Calculated properties

Cu5O2(AsO4)2 [No. 2] by the RPA on the spins' coupling (on r2SCAN+U's orbitals) => RPA energy gain of ferromagnetic over antiparallel alignment -10 meV per magnetic atom